{"compound": "magnesium monoxide", "system": "zirconium-for-magnesium substitution, charge +2", "method": "HSE06 (partly with r2SCAN force constants) + T-matrix", "remark": "not checked against measurements; the defect's scattering is probably a little low; a weak resonance can come from the cell's size", "frequency of resonant phonon scattering [THz]": 5.1}
{"compound": "non-crystalline In-Ga oxide of metal composition In:Ga = 1:1", "system": "O atom (neighbours Ga at 1.88 Å (which has 4 O), In at 2.22 Å (5 O), In at 2.23 Å (6 O), In at 2.37 Å (6 O); 3.46 Å from the defect) at an O vacancy (charge +1; the missing O was bonded to 2 In and 1 Ga; nearest metals In at 1.9 Å, In at 2.0 Å, Ga at 2.3 Å, Ga at 3.6 Å and Ga at 3.6 Å)", "method": "r²SCAN", "remark": "not checked against measurements; a learned potential made the glass; this form is never the stable one in HSE06", "A_iso(¹⁷O) [MHz]": -45.3, "principal ¹⁷O HFCC (smallest in magnitude) [MHz]": -37.3, "intermediate-magnitude principal component of the oxygen-17 hyperfine interaction [MHz]": -37.5, "principal ¹⁷O HFCC (largest in magnitude) [MHz]": -61.2}
{"compound": "HF + SiF3(NHSiH3) → SiF4 + SiH3(NH2) (in water)", "system": "undissociated molecules at 1 mol/L in pure water, no explicit solvent", "method": "DLPNO-CCSD(T)/CBS//B3LYP-D4 plus ωB97M-V/SMD solvation", "remark": "checked against only a few measurements; the continuum hydrates HF too weakly", "G(products) − G(reactants) at 25 °C [kJ mol⁻¹]": -45.0}
{"compound": "zirconium lead telluride Zr5Pb3Te", "space_group": "P63/mcm", "system": "r2SCAN structure", "method": "HSE", "resistivity–mean free path product for transport along a, constant-λ approximation [×10⁻¹⁶ Ω m²]": 57.0, "c-axis ρ₀λ figure of merit in the constant-mean-free-path approximation [×10⁻¹⁶ Ω m²]": 34.0, "resistivity-mean free path product ρλ in the constant-λ approximation (from the orientationally averaged conductivity) [×10⁻¹⁶ Ω m²]": 46.5}